DFT results

r²SCAN predicts that LiICl2 in P63/mmc (at a pressure of 2 GPa) has an average volume per atom of 24.9 Å^3/atom. HSE06 gives Pt5Y2P2 in P4/mmm an average volume per atom of 16.8 Å^3/atom. PET-OMAD-S (machine-learned potential) predicts that Cd3ZnTe4 in C2/m has an average volume per atom of 25.9 Å^3/atom. r²SCAN gives Sn4CdSe5 in I4/m (at a pressure of 3 GPa) an average volume per atom of 25.3 Å^3/atom. LDA predicts that CrBr2 in Cmc21 (remark: not the ground state) has an average volume per atom of 24.1 Å^3/atom. PBEsol gives ReTi8 in I4/mmm an average volume per atom of 16.2 Å^3/atom. r²SCAN gives Ga2AgBa in Cmcm an average volume per atom of 25.3 Å^3/atom. PET-MAD-S 1.6 (machine-learned potential) gives CsCl-type CsBr in Pm-3m an average volume per atom of 40.4 Å^3/atom. PBEsol predicts that MgSnBi2 in I-42d (at 1.5 GPa) has an average volume per atom of 35.8 Å^3/atom. PET-OMat-S (machine-learned potential) gives Nb3SbC in Cmcm an average volume per atom of 16.7 Å^3/atom. r²SCAN gives GeSn8C in R3m an average volume per atom of 30.2 Å^3/atom. r2SCANh+SOC predicts that InAl4P2As3 in I-4m2 has an average volume per atom of 22.8 Å^3/atom. r2SCAN+rVV10 predicts that FeCuBr2I2 in P1 (biaxially strained by +1% in the (001) plane) has an average volume per atom of 31.5 Å^3/atom. PBEsol gives Ni3Mn3Fe in R3m (-1.6% uniaxial deformation along [0001]) an average volume per atom of 10.2 Å^3/atom. MACE-MPA-0 (machine-learned potential) predicts that NiRh2Ru7 in P3m1 (biaxially strained by -4.5% in the (0001) plane) has an average volume per atom of 12.8 Å^3/atom. HSE06 predicts that Ni5Au3 in I-4m2 (remark: doubtful) has an average volume per atom of 14.3 Å^3/atom.